DFT results

compound & symmetry & case & method & work function [eV] \\
\hline
Mn$_{8}$Si$_{2}$B$_{3}$ & Pmmn & (011)-oriented surface & DFT-r2SCAN & 4.59 \\